DFT-r2SCAN gives a neutral Gd-site vacancy in gadolinium lutetium oxide (Gd$_5$Lu$_3$O$_{12}$) (space group I2$_1$2$_1$2$_1$, #24) (site 4b at 0.25 0.97 0, Gd-rich) a unrelaxed formation energy of 14.80 eV and a change of net moment of 6 μB.
r²SCAN on a learned potential's paths gives interstitial Cu (Cu$_{\mathrm{i}}$) diffusion in Cu$_2$In$_2$Se$_3$S (space group C2, #5) (ion charge: 1, path: the easiest) a migration barrier of 0.17 eV.